Calculated properties

Li3Y2MnS6 (space group P-1); DFT (r2SCAN); Mn local moment: 3.77 μ_B
Co3Ga (space group Fm-3m); DFT (r2SCAN); Ga local moment: -0.03 μ_B
ScCo2Ga3 (space group P6/mmm); DFT (r2SCAN); Sc local moment: 0.14 μ_B
Rb2Cu(H2P2O7)2·2H2O (space group P-1); r²SCAN+U; Cu local moment: 0.79 μ_B
Mg4MnNb3N8 (space group R-3m); DFT (r2SCAN); Mn local moment: 3.62 μ_B; Nb local moment: 0.03 μ_B
CoRhPt2 (space group Cmmm); DFT (r2SCAN); Co local moment: 2.27 μ_B; Rh local moment: 0.50 μ_B; Pt local moment: 0.31 μ_B
U2Np3O10 (space group P-1); r²SCAN+U; U local moment: 1.67 μ_B
Co6OF11 (space group P1); r²SCAN+U; O local moment: 0.36 μ_B
Na8CmSi6O18 (space group R-3m); DFT (r2SCAN); Cm magnetic moment: 5.70 μ_B
Cs2AgMnSe4 (space group Fddd); r²SCAN+rVV10; Ag local moment: -0.06 μ_B; Mn local moment: 2.52 μ_B; Se local moment: -0.10 μ_B
Cs2KGdCl6 (space group Fm-3m); r²SCAN+rVV10; Gd local moment: 6.94 μ_B
CsTl2UBr6 (space group P21/c); r²SCAN+U; U local moment: 2.78 μ_B
C12H16Cl2N4Ni (space group P21/c); r²SCAN+rVV10; Ni local moment: 1.58 μ_B; Cl local moment: 0.05 μ_B
Hf2Rh3Pd3 (space group Pmmm); DFT (r2SCAN); Hf local moment: -0.03 μ_B
PbCoPtO6 (space group P-31c); r²SCAN+U; Co local moment: 0.05 μ_B; Pt local moment: 0.23 μ_B; O local moment: 0.11 μ_B
CaSc2Ni9 (space group R-3m); DFT (r2SCAN); Ca local moment: -0.03 μ_B; Sc local moment: -0.10 μ_B